DFT results

* TMCS on bare Ni(111), coverage 1.20 per nm², intact: rev-vdW-DF2 shortest bond length between an Cl atom of the adsorbate and an Ni atom of the surface 2.44 Å
* out-diffusion of hydrogen at the (110) face of molybdenum, 1.8 H atoms/nm², from its most stable site up to 2.15 Å deep to that on the surface, no tunneling: BEEF-vdW + harmonic transition-state theory on rescaled rev-vdW-DF2 geometries and vibrations (remark: almost no barrier, so only a formal rate) lg(k/s⁻¹) at 200 °C 13.0, lg(k/s⁻¹) at 300 °C 13.1, lg(k/s⁻¹) at 400 °C 13.1
* homogeneous gas-phase silylation step In(CH<sub>3</sub>)<sub>3</sub> + SiH<sub>2</sub>Cl<sub>2</sub> → In(SiHCl<sub>2</sub>)(CH<sub>3</sub>)<sub>2</sub> + CH<sub>4</sub>: r2SCAN-D4//ωB97X-D3(BJ) (remark: not checked against measurements) ΔH<sub>rxn</sub> at 298 K -56.0 kJ/mol
* bare Ru(0001), reaction [C6H17N2Si]* + HfCpCl3 → Cl* + [C6H17N2Si]Hf(C5H5)Cl2* (HfCpCl3 = trichloro(cyclopentadienyl)hafnium) at a full inhibitor layer of bis(dimethylamino)dimethylsilane (bound by SiMe2(NMe2)2 → SiC6H17N2* + ½ H2; 1.9 per nm²), 1.57 nm² cell: rev-vdW-DF2//r2SCAN+rVV10 (remark: not checked against measurements; from a constrained structure, not a true saddle) transition-state energy referenced to the reactants at infinite separation 0.82 eV, activation barrier from the adsorbed state 1.33 eV
* short-circuited NiAl(110)/wurtzite GaN(0001)/NiAl(110) capacitor, 8 cation planes thick, CsCl-type NiAl strained to fit the film, abrupt single-domain model: PBEsol with a finer k-mesh on r2SCAN+rVV10 geometries (remark: the same calculation in r2SCAN+rVV10 missed its lab check; a band edge is near the Fermi level in r2SCAN+rVV10, so carriers may spill into the film; includes any change in the interface's bonding) Φ<sub>n</sub>(P away from electrode) − Φ<sub>n</sub>(P toward electrode) -0.72 eV
* Pb-substituted polar orthorhombic Hf<sub>0.5</sub>Zr<sub>0.5</sub>O<sub>2</sub> with Pb on 3.12% of cation sites and 1.56% of the O sites vacant to compensate it, stress-free, one quasi-random Zr16Hf15PbO63 cell, uniform polarization reversal with oxygen crossing the cation planes, through Pbcm: r2SCAN+rVV10 (remark: this method missed its lab check; real films switch at far lower fields) intrinsic coercive field for forward switching, from the steepest slope of the energy path 14.9 MV/cm, E<sub>c</sub>,int from the path's maximum slope, backward direction 14.8 MV/cm
* pristine (100) surface of TiN, reaction [C4H9S]* + MoCp2H2 → H* + [C4H9S]MoH(C5H5)2 (MoCp2H2 = bis(cyclopentadienyl)dihydridomolybdenum) at a full inhibitor layer of butanethiol (bound by BuSH → C4H9S* + ½ H2; 5.6 per nm²), less one molecule per cell,, 1.78 nm² cell, gas at 10 Pa: transition-state theory on optB88-vdW//r2SCAN+rVV10 (remark: not checked against measurements; a higher saddle may lie on the way; from a constrained structure, not a true saddle; other bonds change too; the reference layer relaxed to a lower form; with estimated vibrations) log10 of net reaction events per site per second at 150 °C, disregarding competing reactions -26.4, log10 of net reaction events per site per second at 250 °C, disregarding competing reactions -21.5, log10 of net reaction events per site per second at 350 °C, disregarding competing reactions -18.2
* the reaction Ir(acac)(CO)2(g) + 3/2 O2(g) → Ir(s) + 7 CO(g) + 7/2 H2(g), acac: acetylacetonate: ωB97M(2) with measured sublimation enthalpies (remark: the same calculation in ωB97M-V missed its lab check) enthalpy change of the reaction at 298 K -0.31 eV
* low-density non-crystalline InGaZnO<sub>4</sub> (mass density 4.75 g/cm³), In atom (bonded to 6 O; 2.76 Å from the defect) at interstitial H (charge -1; as a hydroxyl; nearest metals Zn at 2.3 Å, Ga at 2.3 Å, In at 2.6 Å, In at 2.8 Å and In at 2.8 Å): LAK on r2SCAN geometries (remark: such values missed their lab check, which had only other elements; a learned potential made the glass; it may ionize in a larger cell; metals trap two of the electrons, and in HSE06 such forms are almost never as stable as charge +1; includes a lasting rearrangement of the glass) ¹¹⁵In quadrupolar coupling constant C_Q 247 MHz
* aqueous reaction with reactants H<sub>2</sub>O and Si(OH)<sub>2</sub>(GeH<sub>3</sub>)<sub>2</sub> and products Si(OH)<sub>3</sub>(GeH<sub>3</sub>) and GeH<sub>4</sub>, undissociated molecules at 1 mol/L in pure water, no explicit solvent: r2SCAN-D4/SMD//B3LYP-D4 (remark: checked against only a few measurements) Δ<sub>r</sub>G(25 °C) -108.8 kJ/mol
* Dy-substituted polar orthorhombic ZrO<sub>2</sub> with Dy on 18.8% of cation sites and 4.69% of the O sites vacant to compensate it, stress-free, one quasi-random Zr26Dy6O61 cell, single domain, axis 1 the long one and 3 along the polarization as counted from fluorite: HSE (remark: not checked against measurements; the polar phase is strongly distorted; a more distorted form of the stress-free polar phase is lower) piezoelectric coefficient d<sub>33</sub> 0.1 pm/V, piezoelectric coefficient d<sub>31</sub> 1.5 pm/V, piezoelectric coefficient d<sub>32</sub> -1.3 pm/V, piezoelectric coefficient d<sub>15</sub> 3.5 pm/V, piezoelectric coefficient d<sub>24</sub> 11.7 pm/V, d<sub>33</sub>,f of a substrate-clamped film along the c axis -0.08 pm/V
* amorphous indium gallium zinc oxide with an atomic ratio of In:Ga:Zn = 2:2:1, 98 O atoms, defect-free, quenched sample 1: r²SCAN (remark: such values missed their lab check; a learned potential made the glass) average absolute nuclear quadrupole coupling constant C_Q of ¹⁷O across all sites 4.09 MHz, average absolute ¹⁷O NQCC (C_Q) across the 60 sites bonded to 3 metal cations 5.00 MHz, average absolute ¹⁷O NQCC (C_Q) across the 38 sites bonded to 4 metal cations 2.66 MHz
* aqueous-phase scission of the silicon–oxygen bond in Si(OSiH<sub>3</sub>)<sub>2</sub>F-OSiH<sub>3</sub> (a molecular model for SiO<sub>2</sub>) by H<sub>3</sub>PO<sub>4</sub>, 3 further explicit waters, etchant at 1 mol/L, associative path: PBE0-D3(BJ)/SMD//B3LYP-D4 (remark: this method missed its lab check; in ωB97M-V/SMD it lies below a neighboring minimum, so is no barrier from that side) G(TS2) − G(separated reactants) for H transfer at 25 °C 52.7 kJ/mol, Gibbs free energy of TS3 (Si-O bond cleavage) relative to the separated reactants at 25 °C 57.8 kJ/mol
* SiCl<sub>2</sub>SiCl<sub>3</sub>(ads) → SiCl<sub>3</sub>(ads) + SiCl<sub>2</sub>(ads) on mixed-terminated (Co/Si) CoSi(100): harmonic transition-state theory on RPBE//rev-vdW-DF2 (remark: an adsorbate has partly split; the saddle has no imaginary mode on a rigid slab; the barrier may be far too high, as the path may not begin at the reactant's lowest pose) log10 of the forward rate coefficient in s⁻¹ at 200 °C 9.7, log10 of the forward rate coefficient in s⁻¹ at 300 °C 10.3, log10 of the forward rate coefficient in s⁻¹ at 400 °C 10.7
* amorphous In-Ga oxide (In:Ga = 3:1), In atom (bonded to 6 O; 3.45 Å from the defect) at interstitial H (charge +1; as a hydroxyl; nearest metals In at 2.4 Å, Ga at 2.6 Å, In at 2.7 Å, In at 2.9 Å and Ga at 3.2 Å): r²SCAN (remark: not checked against measurements; a learned potential made the glass; without the cell's charged background, about 0.2 eV higher per unit of positive charge; with the core hole its sign may differ) In 1s XPS binding energy shift (initial-state approximation) referenced to the mean of all In sites in the defect-free film 0.32 eV, initial-state In 1s core-level shift (CLS) from the same atom's binding energy in the pristine structure 0.16 eV
* reactant-complex minimum on the gas-phase potential energy surface for WCl<sub>5</sub> + cyclo[OSiH<sub>2</sub>OSiH<sub>2</sub>OSiH<sub>2</sub>] → W(OSiH<sub>2</sub>OSiH<sub>2</sub>OSiH<sub>2</sub>Cl)Cl<sub>4</sub>, doublet; second reactant: a molecular model of a siloxane ring of three Si; surface modeled: silica: ωB97X-D3(BJ) molar entropy at 298 K and 1 bar referenced to the isolated reactants -175.7 J/(mol K), net charge of the first reactant fragment from Hirshfeld population analysis -0.05 e, α minus β electron population on the first reactant's atoms 0.98
* Si(111), with one H on each top Si atom, etch step (*Si)3SiH + H2O(g) + NH3(g) → (*Si)3Si(OH) + H2(g) + NH3(g) (H2O replacing H, with NH3 as the proton's relay), 1.15 nm² cell: r2SCAN+rVV10 (remark: the saddle covers only part of the step) ΔE<sub>ZPE</sub> for the barrier measured from the adsorbed state -0.04 eV, difference in zero-point vibrational energy between the transition state and the separated reactants 0.11 eV
* β-Si<sub>3</sub>N<sub>4</sub>, Sn-on-Si substitution, net spin 1 μB at charge -1 and 0 μB at charge -2: r²SCAN (remark: one charge is never the lowest (negative U); it has rearranged away from the named sites) mass-weighted atomic displacement between the relaxed -1 and -2 charge states 15.51 amu^½ Å, max. atomic displacement, -1/-2 1.38 Å
* amorphous HfO<sub>2</sub> with 6.7 OH/nm², reaction O-[C4H12NSi]* + Hf(MeCp)2Me2 → O-Hf(MeCp)2Me* + [C4H12NSi]Me (Hf(MeCp)2Me2 = dimethylbis(methylcyclopentadienyl)hafnium) at a full inhibitor layer of bis(dimethylamino)dimethylsilane (bound by SiMe2(NMe2)2 + H* → SiC4H12N* + C2H7N; 1.7 per nm²), less one molecule per cell,, 1.19 nm² cell, gas at 10 Pa: transition-state theory on HSE06-D3(BJ)//r2SCAN+rVV10 (remark: not checked against measurements; an unconfirmed saddle; one patch of a glass that a learned potential made; other bonds change too; with estimated vibrations) log k (base 10, k in s⁻¹) for the surface reaction from the adsorbed state at 250 °C -18.6
* single Na atom on unsupported pristine monolayer hexagonal BN at 2% equibiaxial tensile strain: r2SCAN+rVV10 (remark: not checked against measurements) penetration barrier through the sheet from the landing site 9.12 eV
* isolated neutral Ca–I diatomic system, lowest electronic state found, spin-unrestricted: scalar-relativistic r2SCAN total spin squared ⟨S²⟩ at an interatomic distance of 0.6 Å 0.76, total spin squared ⟨S²⟩ at an interatomic distance of 0.7 Å 0.76, total spin squared ⟨S²⟩ at an interatomic distance of 0.8 Å 0.75, total spin squared ⟨S²⟩ at an interatomic distance of 0.9 Å 0.75, total spin squared ⟨S²⟩ at an interatomic distance of 1 Å 0.75, total spin squared ⟨S²⟩ at an interatomic distance of 1.1 Å 3.76
* wurtzite AlN with Zn on 6.25% of the cation sites and compensating vacancies on 2.08% of the N sites, stress-free, one quasi-random Al45Zn3N47 cell: HSE (remark: this method missed its lab check) calculated E<sub>gap</sub> (counting any defect levels) 2.71 eV
* clean Si(001)-2×1, strained by −3.0% in its plane, reaction N (adatom) + Si (top layer) → N (top layer) + Si (adatom) (an adatom's exchange into the top layer), 2.22 nm² cell: transition-state theory on RPBE//r2SCAN+rVV10 (remark: not checked against measurements) log10(k/s⁻¹) at 400 °C 6.6, log10(k/s⁻¹) at 600 °C 8.0, log10(k/s⁻¹) at 800 °C 8.9, log10(k/s⁻¹) at 1000 °C 9.6
* gas-phase dissociative electron attachment e⁻ + InF3(NCMe) → InF3⁻ + MeCN, NCMe: acetonitrile: r2SCAN-D4//ωB97X-D3(BJ) (remark: not checked against measurements) thermochemical threshold E<sub>th</sub>(0 K) -1.42 eV
* 4H-SiC [P6<sub>3</sub>mc], Ge-on-C substitution, 4H polytype, hexagonal (h) C site, neutral, averaged over directions: HSE06 (partly with r2SCAN force constants) + T-matrix and Boltzmann transport (remark: the same calculation in r2SCAN missed its lab check) critical defect density n<sub>c</sub> for a 10% loss of lattice thermal conductivity (LTC) at 300 K 2e+18 per cm³, critical defect density n<sub>c</sub> for a 50% loss of lattice thermal conductivity (LTC) at 300 K 5.2e+19 per cm³
* TiN(111) bearing a full monolayer of O on the next N sites, one third of them capped with H, vs. amorphous HfO<sub>2</sub> at 6.7 OH/nm², initial uptake of tetrakis(dimethylamido)hafnium after the inhibitor butanethiol (100 Pa; a full layer wherever it stays), precursor at 10 Pa: transition-state theory on rev-vdW-DF2//r2SCAN+rVV10 (no better than guessing on published processes) (remark: this method missed its lab check on sticking probabilities; first steps on ideal surfaces, not a film's selectivity; one patch of a glass that a learned potential made; the limits are for a further step that takes 1 s or no time; this approach missed its lab check on selectivity; uptake on HfO2 may be too low; uptake on oxidised TiN is rough) lower-bound estimate of the decadic logarithm of the uptake-rate ratio of oxidised TiN to HfO<sub>2</sub> at 150 °C 0.0, lower-bound estimate of the decadic logarithm of the uptake-rate ratio of oxidised TiN to HfO<sub>2</sub> at 250 °C 0.3, upper bound on log10(r<sub>ox</sub>-TiN/r_HfO<sub>2</sub>) at 150 °C 9.2, upper bound on log10(r<sub>ox</sub>-TiN/r_HfO<sub>2</sub>) at 250 °C 9.6
* an O vacancy in amorphous In-Ga-Zn oxide (In:Ga:Zn = 1:3:6), 154-atom sample no. 2: HISS + transition-state theory with r2SCAN prefactors (remark: a learned potential made the glass; not checked against measurements; corrected for the glass's own relaxation) activation energy for defect diffusion (charge +2, 100–400 °C) 2.24 eV, log10 of the frequency factor D<sub>0</sub> for diffusion in cm²/s, charge +2, 100–400 °C 0.4
* α-Co, Nb-vacancy complex, in the lowest form on its migration path: RPBE (remark: a rival form or path lies close; this method missed its lab check) minimum principal component of the elastic dipole tensor (positive = expansive) -0.1 eV, median of the three elastic dipole tensor eigenvalues (positive when the crystal tends to expand) 1.9 eV, largest principal value of the elastic dipole tensor (positive for lattice expansion) 6.0 eV
* GaN, Fe-on-Ga substitution next to a vacancy on the N sublattice, charge +2, spin 2, about Cs symmetry, nucleus: Ga with 4 N at 1.92 to 1.95 Å, 3.24 Å from the atom with the most spin: DD-PBE0 on HSE06 geometries (remark: the isotropic part lacks core polarization) ⁶⁹Ga isotropic hyperfine coupling 15.9 MHz, b(⁶⁹Ga) (axial hf term, A∥ = a + 2b) 1.35 MHz
* Ca/Si co-substituted wurtzite AlN with cation-site fractions of 16.7% Ca and 16.7% Si, (0001) film at -2% biaxial strain, one quasi-random Al32Ca8Si8N48 cell, single domain: r²SCAN (remark: not checked against measurements; functionals disagree widely) piezoelectric coefficient e<sub>33</sub> 0.29 C/m²
* gas-phase reaction SiCp(NMe2)3 → Si(NMe2)3 + Cp: a collision-limit estimate on r2SCAN-D4//PBE0-D3(BJ) (remark: not checked against measurements) log10(k∞,max/s⁻¹) at 200 °C -10.2, log10(k∞,max/s⁻¹) at 300 °C -4.8, log10(k∞,max/s⁻¹) at 400 °C -0.9
* Ca/Ti co-substituted wurtzite AlN with cation-site fractions of 8.33% Ca and 8.33% Ti, (0001) film at +1% biaxial strain, one quasi-random Al40Ca4Ti4N48 cell, single domain: DFT-LDA (remark: not checked against measurements) piezoelectric coefficient e<sub>33</sub> 2.13 C/m², piezoelectric coefficient e<sub>31</sub> -0.58 C/m², piezoelectric coefficient e<sub>15</sub> -0.29 C/m², e31,f piezoelectric coefficient of a substrate-clamped film -1.59 C/m²